Formula	Case	Functional	Remark	Core-level Sc 2p3/2 binding-energy shift (relative to Sc bonded to 15 C in gaseous Sc(MeCp)3) [eV]
hydroxylated α-cristobalite SiO2(101) (single silanols, 4.9 OH/nm²)	Sc atom (bonded to 11 C, and to O of the surface) of intact adsorbed Sc(MeCp)3, adsorbed at a surface density of 0.61 × 10¹⁴ per cm²	HSE06 ΔSCF on r²SCAN+rVV10 geometries	not checked against measurements; partly dissociated, with a bond stretched by over 18%; less sure for a transition metal in a compound	-0.46